Calculated properties

At the LAK on r²SCAN geometries level, a Zn atom (bonded to 4 O; 2.61 Å from the defect) at interstitial H (charge +1; as a hydroxyl; nearest metals Ga at 2.5 Å, Zn at 2.5 Å, Zn at 2.5 Å, Zn at 2.6 Å and Ga at 3.0 Å) in amorphous-phase InGaZnO$_4$ (remark: such values missed their lab check; a learned potential made the glass) shows a quadrupole coupling C_Q of ⁶⁷Zn of 30.7 MHz.